amorphous Al$_{2}$O$_{3}$ with 7.2 OH per 100 Å² of surface, inhibitor layer of (3-aminopropyl)triethoxysilane (bound by APTES + H* → SiC7H18NO2* + C2H6O), 1.11 nm² cell by ωB97M-V//r2SCAN+rVV10 (remark: r2SCAN+rVV10 missed its lab check on layers' densities and losses; one more molecule would fit; one patch of a glass that a learned potential made; the slab has a lower form) -> reaction energy per additional molecule on increasing the coverage from 0 to 0.9 nm⁻² -2.23 eV
clean c-TaN(100), distorted, inhibitor layer of butylphosphonic acid (bound by BuPO3H2 → PC4H10O3* + ½ H2), 1.54 nm² cell by r2SCAN+rVV10 (remark: this method missed its lab check on layers' densities and losses; its electronic state is in doubt; r2SCAN+rVV10's magnetism here may be an artefact) -> reaction energy per additional molecule on increasing the coverage from 0 to 0.6 nm⁻² -4.09 eV
uncovered t-W$_{2}$N(001), β-Mo$_{2}$N prototype, inhibitor layer of (dimethylamino)trimethylsilane (bound by SiMe3(NMe2) → SiC5H14N* + ½ H2), 1.46 nm² cell by rev-vdW-DF2//r2SCAN+rVV10 (remark: r2SCAN+rVV10 missed its lab check on layers' densities and losses; its electronic state is in doubt; the slab has a lower form) -> reaction energy per additional molecule on increasing the coverage from 0 to 0.7 nm⁻² -1.74 eV
bare TiN(100) surface, inhibitor layer of iodoethane (bound by EtI → C2H5* + I*), 1.78 nm² cell by RPBE//r2SCAN+rVV10 (remark: r2SCAN+rVV10 missed its lab check on layers' densities and losses; its electronic state is in doubt) -> reaction energy per additional molecule on increasing the coverage from 0 to 0.6 nm⁻² -1.00 eV
wurtzite CoO(0001) with 5.7 bridging OH per nm² (a model of cobalt's native oxide), inhibitor layer of bis(dimethylamino)dimethylsilane (bound by SiMe2(NMe2)2 + H* → SiC4H12N* + C2H7N), 1.40 nm² cell by HSE06-D3(BJ)//r2SCAN+rVV10 (remark: r2SCAN+rVV10 missed its lab check on layers' densities and losses; this form may be reached only by further steps) -> reaction energy per additional molecule on increasing the coverage from 0 to 0.7 nm⁻² -1.22 eV
clean (110) surface of tantalum, inhibitor layer of butanethiol (bound by BuSH → C4H9S* + ½ H2), 1.23 nm² cell by r2SCAN+rVV10 (remark: this method missed its lab check on layers' densities and losses) -> reaction energy per additional molecule on increasing the coverage from 0 to 0.8 nm⁻² -3.69 eV
clean (100) surface of copper, inhibitor layer of butanethiol (bound by BuSH → C4H9S* + ½ H2), 1.01 nm² cell by rev-vdW-DF2//r2SCAN+rVV10 (remark: r2SCAN+rVV10 missed its lab check on layers' densities and losses) -> reaction energy per additional molecule on increasing the coverage from 0 to 1 nm⁻² -1.68 eV
clean (110) surface of tungsten, inhibitor layer of (dimethylamino)dimethyl(3,3,3-trifluoropropyl)silane (bound by SiMe2(C2H4CF3)(NMe2) → SiC6H13NF3* + CH3*), 1.48 nm² cell by optB88-vdW//r2SCAN+rVV10 (remark: r2SCAN+rVV10 missed its lab check on layers' densities and losses; this form may be reached only by further steps) -> reaction energy per additional molecule on increasing the coverage from 0 to 0.7 nm⁻² -2.53 eV
amorphous HfO$_{2}$ with 6.7 OH per 100 Å² of surface, inhibitor layer of CF3C2H4SH (bound by CF3C2H4SH + OH* → C3H4SF3* + H2O), 1.19 nm² cell by rev-vdW-DF2//r2SCAN+rVV10 (remark: r2SCAN+rVV10 missed its lab check on layers' densities and losses; one patch of a glass that a learned potential made) -> reaction energy per additional molecule on increasing the coverage from 0 to 0.8 nm⁻² -0.10 eV
Ru(0001), with a quarter layer of O in hcp hollows (2×2), inhibitor layer of butanethiol (bound by BuSH → C4H9S* + ½ H2), 1.76 nm² cell by r2SCAN+rVV10 (remark: this method missed its lab check on layers' densities and losses) -> reaction energy per additional molecule on increasing the coverage from 0 to 0.6 nm⁻² -2.21 eV
methyl-terminated amorphous SiO$_{2}$ with residual OH (2.8 Si-CH$_{3}$ and 1.4 OH per nm²), a model of SiOCH, inhibitor layer of phenylphosphonic acid (bound by PhPO3H2 + OH* → PC6H6O3* + H2O), 1.45 nm² cell by optB88-vdW//r2SCAN+rVV10 (remark: r2SCAN+rVV10 missed its lab check on layers' densities and losses; another form might fill its gaps; one patch of a glass that a learned potential made; the slab may have a lower form) -> reaction energy per additional molecule on increasing the coverage from 0 to 0.7 nm⁻² -0.62 eV